SrAg4P2 (space group R-3m) by PET-OMat-S (machine-learned potential) (remark: without LO-TO splitting) -> highest-frequency Γ mode without LO–TO splitting 223 cm^-1
Rh2ZnGe (space group P4/mmm) by PBEsol -> elastic stiffness c13 167.0 GPa, elastic stiffness c33 260.9 GPa, elastic stiffness c44 59.49 GPa, polycrystalline Poisson's ratio ν (Hill average) 0.373, speed of sound (longitudinal, polycrystalline) 5.140 km s⁻¹, polycrystalline shear wave velocity 2.316 km s⁻¹
Ag2CdGeSe2Te2 (space group C2) by PET-MAD-S 1.6 (machine-learned potential) -> ΔE_f -0.29 eV/atom
Co3NiAl8 (space group Pm-3m) by PET-OMat-S (machine-learned potential) -> V/N 15.1 A^3/atom
NaLiCdO2 (space group C2/m), +2.25% biaxial strain in (001), no Poisson relaxation by r2SCAN (remark: without LO-TO splitting) -> highest-frequency Γ mode without LO–TO splitting 545 cm^-1
NbCu3 (space group P4/nmm) by PET-OMat-S (machine-learned potential) -> elastic stiffness c44 76.72 GPa, polycrystalline Poisson's ratio ν (Hill average) 0.374, speed of sound (longitudinal, polycrystalline) 4.810 km s⁻¹, polycrystalline shear wave velocity 2.161 km s⁻¹, Debye temperature from elastic constants 304.5 K
Ti2Zr4B3C (space group C2) by r2SCAN -> V/N 15.4 A^3/atom
ScAsSe3 (space group P2_1/m) by PBEsol -> V/N 23.8 A^3/atom